Q: What does transition-state theory on r2SCAN+rVV10 (no better than guessing on published processes) give for the initial uptake of (benzene)(1,3-cyclohexadiene)ruthenium with no inhibitor on bare ruthenium(0001) versus amorphous SiO2, OH coverage 4.1 nm⁻² (precursor pressure of 10 Pa) (remark: this method missed its lab check on sticking probabilities; first steps on ideal surfaces, not a film's selectivity; one patch of a glass that a learned potential made; the limits are for a further step that takes 1 s or no time; the slab has a lower form; this approach missed its lab check on selectivity; uptake on Ru(0001) may be too high; uptake on SiO2 may be too low)?
A: The log10 uptake-rate ratio, Ru(0001) over SiO2, at 150 °C (lower bound) is 1.6, the log10 uptake-rate ratio, Ru(0001) over SiO2, at 250 °C (lower bound) is 2.3, the log10 uptake-rate ratio, Ru(0001) over SiO2, at 350 °C (lower bound) is 2.8, the upper limit of log10(R_Ru(0001)/R_SiO2) for uptake at 150 °C is 4.2, the upper limit of log10(R_Ru(0001)/R_SiO2) for uptake at 250 °C is 7.1 and the upper limit of log10(R_Ru(0001)/R_SiO2) for uptake at 350 °C is 9.0.